First-principles data

Within ωB97M-V//ωB97X-D3(BJ), the gas-phase dissociative electron attachment e⁻ + LaH(NMe2)2 → LaH(NMe2) + NMe2⁻ (remark: not checked against measurements) is found to have a thermodynamic energy threshold E_thr at 0 K of 3.15 eV. Within r²SCAN-D4//ωB97X-D3(BJ), the gas-phase dissociative electron attachment e⁻ + WCl5(OSiMe3) → WCl5⁻ + OSiMe3 (remark: not checked against measurements) is found to have a thermodynamic energy threshold E_thr at 0 K of 0.56 eV. Within CCSD(T)//ωB97X-D3(BJ), the gas-phase dissociative ionization e⁻ + MnCpF → MnCp + F⁺ + 2 e⁻ (remark: not checked against measurements) is found to have a thermodynamic energy threshold E_thr at 0 K of 22.79 eV. Within B2GP-PLYP-D3(BJ)//ωB97X-D3(BJ), the gas-phase dissociative ionization e⁻ + Zr(NMe2) → Zr + NMe2⁺ (rearranged) + 2 e⁻ (remark: not checked against measurements; a ground state's spin is unsure; an atom's spin-orbit lowering may be too small) is found to have a thermodynamic energy threshold E_thr at 0 K of 9.27 eV. Within r²SCAN-D4//ωB97X-D3(BJ), the gas-phase dissociative ionization e⁻ + Ti(MeCp)H3 → Ti(MeCp)H2 + H⁺ + 2 e⁻ (remark: not checked against measurements) is found to have a thermodynamic energy threshold E_thr at 0 K of 16.12 eV. the gas-phase electron-impact process W(CO)5·py + e⁻ → W(CO)5 + py⁺ + 2 e⁻ (py: pyridine) was studied in B2GP-PLYP-D3(BJ)//ωB97X-D3(BJ) (remark: not checked against measurements), where its thermodynamic energy threshold E_thr at 0 K equals 10.97 eV. the gas-phase dissociative ionization e⁻ + Ti(NHMe)(NMe2)3 → Ti(NHMe)(NMe2)2⁺ + NMe2 + 2 e⁻ was studied in r²SCAN-D4//ωB97X-D3(BJ) (remark: not checked against measurements), where its thermodynamic energy threshold E_thr at 0 K equals 8.80 eV. the gas-phase dissociative ionization e⁻ + PMe2(NEtMe) → PMe(NEtMe)⁺ + CH3 + 2 e⁻ was studied in CCSD(T)//ωB97X-D3(BJ) (remark: not checked against measurements), where its thermodynamic energy threshold E_thr at 0 K equals 9.02 eV. Within CCSD(T)//ωB97X-D3(BJ), the gas-phase dissociative electron attachment e⁻ + SnMe3Et → SnMe3 + C2H5⁻ (remark: not checked against measurements) is found to have a thermodynamic energy threshold E_thr at 0 K of 3.08 eV. Within PBE0-D3(BJ)//ωB97X-D3(BJ), the gas-phase ion-pair formation e⁻ + Hf(NHtBu)(OMe)3 → Hf(NHtBu)(OMe)2⁺ (rearranged) + OCH3⁻ + e⁻ (remark: not checked against measurements) is found to have a thermodynamic energy threshold E_thr at 0 K of 9.05 eV. the gas-phase dissociative ionization e⁻ + Mo(NtBu)Cl → MoCl⁺ + NtBu + 2 e⁻ was studied in CCSD(T)//ωB97X-D3(BJ) (remark: not checked against measurements; a large triples correction), where its thermodynamic energy threshold E_thr at 0 K equals 13.13 eV. the gas-phase dissociative electron attachment e⁻ + S(NEt2)2 → S(NEt2)⁻ + NEt2 was studied in B2GP-PLYP-D3(BJ)//ωB97X-D3(BJ) (remark: not checked against measurements), where its thermodynamic energy threshold E_thr at 0 K equals 0.74 eV. the gas-phase dissociative electron attachment e⁻ + MgPhCl → MgCl⁻ + Ph was studied in CCSD(T)//ωB97X-D3(BJ) (remark: not checked against measurements), where its thermodynamic energy threshold E_thr at 0 K equals 1.58 eV.